| compound | space group | functional | result |
|---|---|---|---|
| PdTe | R3m | r²SCAN | magnetic moment 0.00 μB per atom |
| Li2SO4·H2O | P1 | GGA-PBEsol | largest longitudinal piezoelectric stress coefficient 0.62 C/m²; largest longitudinal piezoelectric strain coefficient 12.5 pC/N; largest longitudinal piezoelectric voltage coefficient 233.1 mV m/N; largest piezoelectric shear coefficient 25.6 pC/N; hydrostatic piezoelectric coefficient 6.3 pC/N; largest coupling of a longitudinal thickness vibration 11.7 % |